Computed values

Task: estimate the HSE06//r²SCAN+rVV10 result for an isolated Au adatom on H-terminated Si(100)-(2×1) (one H per dimer atom) (remark: the same calculation in r2SCAN+rVV10 missed its lab check on barriers; it has partly or wholly broken a bond of the surface).
Answer: hopping diffusion barrier in the second easiest direction 1.216 eV